First-principles data

According to G0W0@ωB97X-D3(BJ)//ωB97X-D3(BJ), gaseous Co(vtms)(CO)2(NO) (name: dicarbonyl(nitrosyl)(vinyltrimethylsilane)cobalt) (remark: not checked against measurements; spin-contaminated) has a binding energy of occupied level 31 (counted from the highest, with levels of like energy grouped) of 16.4 eV, a binding energy of occupied level 32 (counted from the highest, with levels of like energy grouped) of 16.5 eV, a binding energy of occupied level 33 (counted from the highest, with levels of like energy grouped) of 17.0 eV, a binding energy of occupied level 34 (counted from the highest, with levels of like energy grouped) of 19.1 eV, a binding energy of occupied level 35 (counted from the highest, with levels of like energy grouped) of 19.4 eV and a binding energy of occupied level 36 (counted from the highest, with levels of like energy grouped) of 20.5 eV.